Computed values

| compound | symmetry | system | theory | remark | result | measured |
|---|---|---|---|---|---|---|
| amorphous In-Ga-Zn oxide (In:Ga:Zn = 4:1:1) | - | H atom (of a hydroxyl; nearest O at 0.972 and 2.37 Å; its O has Ga at 1.96 Å (which has 4 O), In at 2.28 Å (5 O), In at 2.35 Å (5 O)) at interstitial H (charge +1; as a hydroxyl; nearest metals Ga at 2.4 Å, In at 2.7 Å, In at 2.7 Å, Ga at 2.9 Å and Ga at 3.1 Å) | HSE06 on r²SCAN geometries | such values missed their lab check, which had only other elements; a learned potential made the glass | ²H NMR quadrupolar coupling parameter C_Q 0.284 MHz; electric field gradient asymmetry parameter 0.05 | - |
| gas-phase dissociative ionization e⁻ + SiH2(OMe)2 → SiH2(OMe) + OCH3⁺ (rearranged) + 2 e⁻ | - | - | B2GP-PLYP-D3(BJ)//ωB97X-D3(BJ) | not checked against measurements | E_th (thermochemical, 0 K) 12.19 eV | - |
| gas-phase reaction C6H5NH2 + SiH(NH2)3 → H2 + Si(NH2)3(NHC6H5) | - | second reactant: a molecular model of a hydride on nitride; surface modeled: silicon nitride | transition-state theory with Eckart tunneling on PBE0-D3(BJ)//ωB97X-D3(BJ) | not checked against measurements | decadic logarithm of the reaction rate constant in cm³ per molecule per second at 100 °C in the high-pressure limit -33.4; decadic logarithm of the reaction rate constant in cm³ per molecule per second at 200 °C in the high-pressure limit -29.9; decadic logarithm of the reaction rate constant in cm³ per molecule per second at 300 °C in the high-pressure limit -27.5; decadic logarithm of the reaction rate constant in cm³ per molecule per second at 400 °C in the high-pressure limit -25.8 | - |
| substrate-free alpha-Al2O3 film (R-3c corundum) with (11-20) orientation and 10 layers of cations | - | Miller indices referred to a 4.8 × 4.8 × 13.0 Å cell, clean surface | one-shot HSE06 on r²SCAN+rVV10 orbitals and geometries | this method missed its lab check; the k-mesh can miss a band edge | ionization energy from the bulk VBM averaged over both surfaces 9.61 eV | - |
| gaseous BHI2 | - | at 10 Pa with 100 Pa N2 as the bath gas | unimolecular rate theory on PBE0-D3(BJ) | the same calculation in ωB97M-V missed its lab check on main-group rates | log₁₀ of the overall single-step unimolecular decomposition rate (s⁻¹) at 100 °C -34.8; log₁₀ of the overall single-step unimolecular decomposition rate (s⁻¹) at 200 °C -25.0; log₁₀ of the overall single-step unimolecular decomposition rate (s⁻¹) at 300 °C -18.6; log₁₀ of the overall single-step unimolecular decomposition rate (s⁻¹) at 400 °C -14.2 | - |
| W | Pm-3n | O migration by the interstitial mechanism, under 1 bar of O2, as if the solution stayed dilute and no compound formed | PBEsol + harmonic transition-state theory on rescaled r²SCAN geometries and vibrations | the same calculation in r2SCAN missed its lab check on diffusivities | log₁₀ of the permeability Φ (atoms m⁻¹ s⁻¹) at 800 °C 14.3 | - |
| nickel monoaluminide (NiAl) | Pm-3m | relaxed [100] tensile loading at a fixed hydrostatic pressure of 8 GPa, with the pressurized crystal as the stress and strain reference | RPBE | - | true tensile stress at 30% strain 19.6 GPa; true tensile stress at 32.5% strain 22.9 GPa; true tensile stress at 35% strain 26.3 GPa; true tensile stress at 37.5% strain 29.6 GPa | - |
| gas-phase reaction COF2 → CF2 + O | - | - | CCSD(T)//PBE0-D3(BJ) | not checked against measurements | bond dissociation enthalpy, ΔH_298 648.9 kJ mol⁻¹ | - |
| decomposition of adsorbed cyclo[CH(SiCl)CHCHCHCH] to adsorbed cyclo[CH(Si)CHCHCHCH] and adsorbed Cl on Si-terminated tetragonal MoSi2(112) | - | - | harmonic transition-state theory on RPBE//rev-vdW-DF2 | the surface itself rearranges | base-10 logarithm of the forward reaction rate constant in s⁻¹ at 200 °C 8.3; base-10 logarithm of the forward reaction rate constant in s⁻¹ at 300 °C 9.2; base-10 logarithm of the forward reaction rate constant in s⁻¹ at 400 °C 9.9; log₁₀(k_−1/s⁻¹), reverse step, per site with θ = 1 for each reacting adsorbate, T = 300 °C 4.5 | - |
| 4H-carborundum | P6_3mc | substitutional Er impurity at the C site, 2a site, CN = 4 (Si), d_avg = 1.89 Å | HSE06 | the host's gap may be too narrow; not checked against measurements; 4f levels left out | (3+/4+) thermodynamic transition level above the valence band edge 0.49 eV; (3+/4+) thermodynamic transition level below the conduction band edge 2.65 eV; (2+/3+) thermodynamic transition level above the valence band edge 1.19 eV; (2+/3+) thermodynamic transition level below the conduction band edge 1.95 eV; (+/2+) thermodynamic transition level above the valence band edge 1.94 eV; (+/2+) thermodynamic transition level below the conduction band edge 1.20 eV | - |
| bare W(110) vs. a-SiO2 (4.1 OH/nm²) | - | initial uptake of HfCl4 after the inhibitor 3-hexyne (100 Pa; a layer with a one-molecule gap in each cell wherever it stays), p_precursor = 10 Pa | transition-state theory on rev-vdW-DF2//r²SCAN+rVV10 (no better than guessing on published processes) | this method missed its lab check on sticking probabilities; first steps on ideal surfaces, not a film's selectivity; one patch of a glass that a learned potential made; the slab has a lower form; this approach missed its lab check on selectivity; uptake on W(110) is rough | base-10 logarithm of the uptake rate on W(110) relative to SiO2 at 150 °C -2.3; base-10 logarithm of the uptake rate on W(110) relative to SiO2 at 250 °C -2.4 | - |
| gaseous AlH2(OSiH3)⁻ | - | doublet, anion of: dihydrido(siloxo)aluminium | ωB97X-D3(BJ) | - | ZPVE 1.118 eV; lowest harmonic frequency 34 1/cm; highest harmonic frequency 2182 1/cm | - |
| pre-reaction complex in the gas-phase reaction of HfI4 with cyclo[OSiH2OSiH2OSiH2OSiH2] to give Hf(OSiH2OSiH2OSiH2OSiH2I)I3 | - | singlet; second reactant: a molecular model of a siloxane ring of four Si; surface modeled: silica | ωB97X-D3(BJ) | - | entropy relative to the separated reactants at 298 K and 1 bar -182.5 J/(mol K); Σq_Hirshfeld (atoms of reactant 1) -0.03 e | - |
| amorphous HfO2 with 6.7 OH per nm² | - | C atom (bonded to 2 C and N) of intact adsorbed aniline, coverage 0.84 per nm² | PBEsol ΔSCF on r²SCAN+rVV10 geometries | its lab check passed, but had no case like this; one small patch, and a learned potential made the glass | C 1s XPS peak position on a binding-energy scale zeroed at the adsorbate-free surface's vacuum level and calibrated with one measured line 290.54 eV | - |
| surface-fluorinated β-Ga2O3(010), 11.6 F nm⁻² | - | ligand transfer F* + AlCl(CH3)2 → Cl* + AlF(CH3)2, which hands Cl to a top Ga atom (originally bonded to 3 F and 2 O; already with 1 Cl in place of as many F), cell area 1.37 nm² | rev-vdW-DF2//r²SCAN+rVV10 | not checked against measurements; other bonds change too; the surface is metastable, as it has a lower form | reaction energy with products still adsorbed, relative to the separated reactants -1.67 eV | - |
| amorphous 3:2:1 indium-gallium-zinc oxide | - | O atom (bonded to 2 In and 1 Ga; 2.14 Å from the defect) at an O vacancy (charge 0; the missing O was bonded to 3 In and 1 Ga; nearest metals Ga at 1.4 Å, In at 1.8 Å, In at 2.3 Å, In at 2.9 Å and Ga at 3.7 Å) | r2SCAN | such values missed their lab check; a learned potential made the glass; the structure isn't a minimum in HSE06 | ¹⁷O quadrupolar coupling constant C_Q 5.78 MHz; electric field gradient asymmetry parameter 0.18 | - |
| amorphous 5:1:3 indium-gallium-zinc oxide | - | O atom (bonded to 2 In, 1 Ga and 1 Zn; 2.82 Å from the defect) at an O vacancy holding two H (charge +2; as one H on metal and a hydroxyl; the missing O was bonded to 2 In and 1 Zn; nearest metals In at 2.0 Å, In at 2.1 Å, Zn at 2.3 Å, In at 3.2 Å and Zn at 3.3 Å) | r2SCAN | not checked against measurements; a learned potential made the glass; without the cell's charged background, about 0.2 eV higher per unit of positive charge; with the core hole its sign may differ | O 1s BE shift (initial state only) vs. mean O BE of the defect-free film 0.79 eV; O 1s binding energy shift without final-state effects, relative to the same atom in the absence of the defect 0.07 eV | - |
| δ-AuSn | P63/mmc | - | r2SCAN | - | cell parameter a 4.3543 Å; lattice parameter c 5.6061 Å | a = 4.328, c = 5.523 Å (hexagonal) |
| ZrO2 in the monoclinic P21/c structure, Si content 6.25% of cation sites, uncompensated oxygen-vacancy content 1.56% of oxygen sites | - | fully relaxed, single Zr30Si2O63 SQS | HSE06 | not checked against measurements | mean static relative permittivity at constant strain 19.0; mean electronic dielectric constant 4.51; smallest principal static relative permittivity, strain-clamped 16.3; intermediate principal value of the clamped static dielectric tensor 19.3; largest principal low-frequency dielectric constant, clamped (fixed strain) 21.3 | - |
| gas-phase reaction Hf(NMe2)3(StBu) → Hf(NMe2)3 + StBu | - | - | PBE0-D3(BJ) | - | Hf-S internuclear distance to the outgoing ligand in the undissociated reactant 2.453 Å; total WMBO to the leaving ligand 0.97; relaxed force constant of the breaking bond 171 N/m; atoms-in-molecules (AIM) charge on the leaving ligand in the reactant -0.62 e; vertical bond dissociation energy, electronic energy only 420 kJ mol⁻¹ | - |
| gas-phase reaction TaCl4(OSiH3) → TaCl3(OSiH3) + Cl | - | - | a collision-limit estimate on CCSD(T)//PBE0-D3(BJ) | not checked against measurements | maximum possible log10 k∞ at 200 °C, k∞ in s⁻¹ -23.5; maximum possible log10 k∞ at 300 °C, k∞ in s⁻¹ -16.4; maximum possible log10 k∞ at 400 °C, k∞ in s⁻¹ -11.4 | - |
| Al(CH3)ClI* → AlClI* + CH3* on Al-terminated γ-TiAl(110) | - | - | optB88-vdW//rev-vdW-DF2 | the same calculation in rev-vdW-DF2 missed its lab check | activation energy from the adsorbed reactant 0.34 eV; apparent activation energy relative to the gas-phase reactant -1.48 eV | - |
| a-InGaZnO4 (6.9 OH/nm²) | - | Hf atom (in Cl3Hf; bonded to 3 Cl, and to 2 O of the surface) of the adsorbed product of the step O-H* + HfCl4 → O-HfCl3* + HCl, surface concentration Γ = 0.86 nm⁻² | PBEsol ΔSCF on r²SCAN+rVV10 geometries | not checked against measurements; one small patch, and a learned potential made the glass; the surface is metastable, as it has a lower form; the product may have lower forms; less sure for a transition metal in a compound | ΔBE(Hf 4f7/2) vs. gas-phase HfCl4 (reference Hf bonded to 4 Cl) -2.32 eV | - |
| gallium mononitride (GaN) | - | substitutional Fe impurity at the Ga site neighboring a missing N atom, charge +3, spin 5/2, about C3v symmetry, nucleus: Ga with 4 N at 1.94 to 1.96 Å, 4.11 Å from the atom with the most spin, mean of 3 alike | r²SCAN on HSE06 geometries | - | e²qQ/h for ⁶⁹Ga 3.13 MHz; spin-up minus spin-down electron count in the atom's Voronoi cell 0.000 electrons | - |
| HfO2:Gd (6.25 cat%) in the monoclinic P21/c phase with compensating V_O on 1.56% of sites | - | coherent with the (001) plane of the polar phase at +3% biaxial strain, in its own most stable orientation, one SQS supercell (Hf30Gd2O63) | PBEsol | not checked against measurements; 4f levels left out | calculated E_gap (counting any defect levels) 3.88 eV | - |
| gaseous SnMe3(NCO) | - | name: (isocyanato)trimethyltin | ωB97M-V//ωB97X-D3(BJ) | - | N 2p weight in the hole orbital created by vertical ionization 37 %; C 2p weight in the hole orbital created by vertical ionization 32 %; O 2p weight in the hole orbital created by vertical ionization 22 %; Sn 5p weight in the hole orbital created by vertical ionization 4 %; r.m.s. radius of the orbital that loses an electron on vertical ionisation 2.3 Å | - |
| H-passivated Si(110) with a single H bonded to every outermost Si atom | - | reaction Si-H* + SnCl4 → Si-Cl* + SnHCl3, 1.25 nm² surface unit cell, gas-phase pressure of 10 Pa | transition-state theory on HSE06-D3(BJ)//r²SCAN+rVV10 | r2SCAN+rVV10 missed its lab check on sticking probabilities | log10 of the net rate per site in s⁻¹ at 150 °C, ignoring competing reactions -11.2; log10 of the net rate per site in s⁻¹ at 250 °C, ignoring competing reactions -9.0; log10 of the net rate per site in s⁻¹ at 350 °C, ignoring competing reactions -7.6; log10 of the net rate per site in s⁻¹ at 450 °C, ignoring competing reactions -6.5 | - |
| SiHOH adsorbed on the Mo(321) surface | - | - | optB88-vdW//rev-vdW-DF2 | the same calculation in rev-vdW-DF2 missed its lab check; some starts fell apart, so it may be short-lived | ΔE_form with H2O, SiH4 and H2 gases as the energy reference -2.78 eV | - |
| wurtzite AlN with Lu on 33.3% of the cation sites | - | stress-free, one quasi-random Al32Lu16N48 cell, uniform polarization reversal through the layered hexagonal structure | HSE06 on r²SCAN+rVV10 geometries | not checked against measurements | ΔE_sw (switching barrier) 171.9 meV per formula unit | - |
| the reaction SiH3OC(CH3)(CHC(CH3)(O))* → SiH2OC(CH3)(CHC(CH3)(O))* + H* on Ni/Si-terminated NiSi(111) | - | - | r²SCAN+rVV10//rev-vdW-DF2 | the same calculation in rev-vdW-DF2 missed its lab check; a lower, chelated state may have been missed; the barrier may be too low, as DFT didn't follow the whole path | activation energy from the adsorbed reactant 0.06 eV | - |
| amorphous SiO2 with 4.1 OH per nm² | - | HfCl4 adsorbed on a full inhibitor layer of bis(dimethylamino)dimethylsilane (bound by SiMe2(NMe2)2 + H* → SiC4H12N* + C2H7N; 2.1 per nm²), 1.45 nm² cell, gas at 10 Pa | transition-state theory on optB88-vdW//r²SCAN+rVV10 | not checked against measurements; one patch of a glass that a learned potential made; the slab has a lower form; with estimated vibrations | lg θ_eq for molecular adsorption at 250 °C, with no reactions considered -4.2 | - |
| thermal ALD of Rh on Rh(211) from Rh(acac)3, then Al(CH3)3 | - | doses: 10 Pa for 2 s then 100 Pa for 10 s, with 5 s purges, acac: acetylacetonate | a mean-field microkinetic model on optB88-vdW//rev-vdW-DF2 (worse than guessing on published processes) | this model missed its lab check; every site acts as a step edge in the model; the model has no sink for the precursor's carbon, so any that stays limits growth; saturation is unsure, as dense layers rebuild the surface; no growth of Rh, with solid C favoured; that may be false, as this functional puts deposition too far uphill | net growth per cycle (GPC) of Rh at 100 °C 0.00 atoms/nm²; net growth per cycle (GPC) of Rh at 200 °C 0.00 atoms/nm²; net growth per cycle (GPC) of Rh at 300 °C 0.00 atoms/nm² | - |